Simulation summary

[GAM] tetragonal Zr4TiZn (space group P4/mmm), (101) facet, 6.0 Å slab: electronic DOS in a window of about ±0.2 eV centered on the Fermi energy = 1.403 states/eV per atom
[DFT (LDA)] orthorhombic GeSi13 (space group Imm2), neutral silicon vacancy defect (site 6 of 7), 70-atom supercell: computed ε(lowest unoccupied) − ε(highest occupied) = 0.000 eV
[DFT (r2SCAN)] Cr4Al3 (space group I4/mmm), Zn substituting for Al (next to 8 Al and 6 Cr), 1 in 15 (remark: doubtful: it includes the strain energy of another functional's geometry): energy of substitution = 0.6 eV
[DFT (r2SCAN)] trigonal ordered Mg0.25Hg0.125Zn0.625S (space group P3m1): a = 3.891 Å, cell length c = 25.71 Å
[DFT (LDA)] TlHSnF6 (space group P1), neutral F vacancy (site 6 of 6), 36-atom cell: total spin moment ms of the cell = 1 μB, maximum local spin moment = 0.370 μB
[r²SCAN+rVV10] trigonal K3Ta2FeO9 (space group P-3m1), neutral iron antisite on the tantalum site, vs. pure elements, 30 atoms/cell: energy of formation = 8.4 eV
[DFT (LDA)] tetragonal Sc5AuAl4 (space group P4/mmm) (remark: doubtful): electronic DOS in a window of about ±0.2 eV centered on the Fermi energy = 0.709 states/eV per atom
[PET-MAD-S 1.6 (machine-learned potential)] monoclinic PtPd6Ag2 (space group C2/m), (100) facet, 4.1 Å slab: surface energy σ = 1.6 J/m2
[hybrid DFT (HSE06)] tetragonal Cs2OsO2Cl4 (space group I4/mmm), (100) facet, 3.6 Å slab: surface energy σ = 0.1 J/m2
[hybrid DFT (HSE06)] trigonal Sc3HfSn2C2 (space group P3m1): computed VBM–CBM gap = 0.0 eV
[DFT-PBEsol] tetragonal Mn3CoFe6Ni6 (space group I4mm) (remark: doubtful: the cells may be in different spin or electronic states, so their differences needn't come from the stated change): mixing energy relative to Mn2Fe3Ni3 and Co2Fe3Ni3 in the P4mm structure = 85.92 meV per atom
[HISS] orthorhombic Sc2SbSe (space group Pnma): computed VBM–CBM gap = 0.0 eV